* Al4CuPt2 [C2/m]: DFT (PBEsol) Debye temperature (elastic) 313.8 K
* HgV [R-3m]: MACE-MPA-0 (machine-learned potential) (remark: not the ground state) Debye temperature (elastic) 205.9 K
* Sc4SiSe3 [Cmmm]: DFT (PBEsol) Debye temperature (elastic) 411.9 K
* Ag2Ba [Imma], with the lattice vectors of BaZn2: DFT (PBEsol) Debye temperature (elastic) 176.6 K
* NiAuS2 [P2/c]: DFT (r2SCAN) Debye temperature (elastic) 271.3 K
* MnCrFe2 [Fm-3m]: DFT (PBEsol) Debye temperature (elastic) 511.5 K
* Ti5Si [Cmmm]: DFT (PBEsol) (remark: doubtful: it relaxed to a cell whose proportions differ from the given one's by over 8%) Debye temperature (elastic) 405.5 K
* In4Al2Sr3 [C2/m]: DFT (r2SCAN) Debye temperature (elastic) 251.4 K
* B4P3Bi [I-42m]: DFT (PBEsol) Debye temperature (elastic) 673.5 K
* TaRu6Al5 [Cmmm]: DFT (PBEsol) Debye temperature (elastic) 493.3 K
* MgCd2ZnTe4 [P-42m]: DFT (PBEsol) Debye temperature (elastic) 178.5 K
* Pd4AuIn [C2/m]: DFT (PBEsol) Debye temperature (elastic) 267.0 K
* Pb2AuO2I [R-3m]: DFT-LDA Debye temperature (elastic) 116.5 K
* TiAl2N3 [Cmmm], with the lattice vectors of Sc2TiN3: DFT (PBEsol) Debye temperature (elastic) 739.3 K
* VGaO4 [Pnc2]: DFT (PBEsol) Debye temperature (elastic) 562.2 K
* YInPb2O7 [Imma]: DFT (PBEsol) Debye temperature (elastic) 376.6 K
* Cd2Mg2CsAs3 [Pmmm]: PET-MAD-S 1.6+D3(BJ) (machine-learned potential) Debye temperature (elastic) 232.6 K
* CrLi3O3H3 [R3]: DFT (PBEsol) Debye temperature (elastic) 532.1 K
* Hf3PAs [Cmcm]: DFT (PBEsol) Debye temperature (elastic) 260.6 K
* CoRhMo2 [P4/mmm]: DFT (PBEsol) Debye temperature (elastic) 508.8 K
* BiYS [P4/nmm]: PET-OMAD-S (machine-learned potential) Debye temperature (elastic) 246.2 K
* CrNb11 [Cmmm]: DFT (PBEsol) Debye temperature (elastic) 227.8 K
* NiAlMo8Ti2 [P-1]: DFT (PBEsol) Debye temperature (elastic) 400.9 K
* Ti3SiB [Cmcm], with the lattice vectors of Ti3SiC: DFT (PBEsol) Debye temperature (elastic) 656.7 K
* La3LuO [Pm-3m]: DFT (r2SCAN) Debye temperature (elastic) 223.4 K
* AlCu2W [P4/mmm]: hybrid DFT (HSE06) Debye temperature (elastic) 414.1 K
* HgCdS2 [P4/mmm]: DFT (r2SCAN) Debye temperature (elastic) 229.9 K
* AlW5 [C2/m]: DFT (r2SCAN) Debye temperature (elastic) 371.0 K
* CrCd3 [Pm-3m]: DFT (PBEsol) (remark: not the ground state) Debye temperature (elastic) 224.2 K
* Al2Ga2NP3 [Cm]: GFN1-xTB (tight binding) Debye temperature (elastic) 428.0 K
* CuPd [Pmmn], with the lattice vectors of PdAg: DFT (PBEsol) Debye temperature (elastic) 228.2 K
* In2TlCsCl4 [P2/m], with the lattice vectors of RbTlIn2Cl4: DFT (PBEsol) Debye temperature (elastic) 126.4 K